DFT results

LDA predicts that Ca2NiP in Amm2 has a formation energy of -0.78 eV per atom.